First-principles data

La3Pd2NiSn3 (space group P-62m), (10-10) surface plane, 19.7 Å film; DFT-HSE06 (remark: doubtful: it includes the strain energy of another functional's geometry); surface formation energy: 1.10 J m⁻²